Simulation summary

Calculations on titanium-site iridium in rutile (TiO2) (+1 charge state, total spin 1, close to D2h) with DFT-HSE06 yield an integrated spin density summed over all Ir sites of 1.18 electrons, an integrated spin density summed over all O sites of 0.82 electrons and an integrated spin density summed over all Ti sites of 0.00 electrons.